* (110) Ag1 In1 Sn1 surface (#216), slab thickness = 7.0 Å: PBEsol density of electronic states g(E) within roughly 0.2 eV on either side of the Fermi level 0.638 states/eV per atom
* Pd8InGa2 (Immm): PBEsol+DMFT largest lasting magnetic moment of any d shell in the paramagnetic regime 0.019 Bohr magnetons, largest instantaneous d-shell magnetic moment 0.700 Bohr magnetons, ratio of the quasiparticle effective mass to the band mass 1.034